HSE06 run on Sc6IrO12(10-11) surface (R-3, #148), terminated by 2 O, with Sc beneath, from the bulk band edges finished: electron affinity χ = 5.44 eV
r2SCAN run on GaN, defect pair of a Li-for-Ga substitution and a F-for-N substitution finished: pairing energy (positive = bound) for F_N (q = +2) + Li_Ga (q = -1) → (F_N–Li_Ga) (q = +1) = 2.06 eV, pairing energy (positive = bound) for F_N (q = +2) + Li_Ga (q = -2) → (F_N–Li_Ga) (q = 0) = 2.82 eV
r²SCAN+rVV10 run on CsGdS2 (R-3m), (0001) surface, ending in half a plane of Cs over S finished: outward displacement of the outermost Cs atoms relative to the slab centre = -0.32 Å
r2SCAN run on Ca2AuSi2 (C2/m), (20-1) surface, ending in Si over Ca finished: vacuum work function = 2.86 eV
r²SCAN with HSE06 band edges run on Ca3SeS2 (P-3m1, #164), N-for-Se substitution finished: number of unpaired electrons in the +1 charge state = 2, number of unpaired electrons in the 0 charge state = 1, number of unpaired electrons in the -1 charge state = 0.00
r²SCAN with HSE06 band edges run on BaBiBS4 (C2/m, #12), S antisite on the B site finished: (1+/1-) CTL above the VBM = 1.40 eV, (1+/1-) CTL below the CBM = 1.39 eV
DD-RSH-CAM run on Li2TaNbO6 (R3, #146), O monovacancy, site 9b at 0.05 0.34 0.78 (remark: further charges may be stable) finished: photoluminescence linewidth at 300 K for recombination of a valence-band hole with the defect in charge state +1 = 0.69 eV
r2SCAN run on YB6 (Pm-3m, #221), dilute Al solute (remark: it replaces Y; with a chemical potential of -3.23 eV for the replaced atom) finished: enthalpy of solution from the pure element = 1.56 eV
r2SCAN run on Ca0.5Sr0.5SnO3 (Pnma, #62), random alloy finished: atomic volume = 12.8 A^3/atom
r2SCAN run on LuNi4B (P6/mmm, #191), dilute Cr solute (remark: it replaces Ni) finished: solution energy referenced to the solute chemical potential at saturation = 0.40 eV, change in volume on solute incorporation = 4.9 Å³ per solute atom, magnetic moment m of the solute = 3.1 μB
r2SCAN run on chalcopyrite CuInSe2, dilute Mn solute (remark: it replaces In; with a chemical potential of -1.78 eV for the replaced atom) finished: enthalpy of solution from the pure element = -1.85 eV
HSE06 run on Ca4SiN4 (P2_1/c, #14), Si antisite on the N site, site 4e at 0.4 0.53 0.6 (remark: further charges may be stable) finished: (2+/1+) CTL above the VBM = 0.63 eV, (2+/1+) CTL below the CBM = 1.83 eV, (1+/0) CTL above the VBM = 1.48 eV, (1+/0) CTL below the CBM = 0.98 eV, (0/1-) CTL above the VBM = 1.77 eV, (0/1-) CTL below the CBM = 0.70 eV